crystal & symmetry & system & functional & E$_f$ [eV] \\
\hline
orthorhombic Sn$_2$SiGeO$_8$ & Immm, #71 & neutral Sn vacancy defect ($\mathrm{Vac_{Sn}}$), supercell size: 24 atoms, reference: pure elements & SevenNet-l3i5 (machine-learned potential) & 10.0 \\
CN$_4$Nb$_4$W & P3m1 & neutral $\mathrm{O_{i}}$ defect, supercell size: 40 atoms, reference: pure elements & r²SCAN & 2.4 \\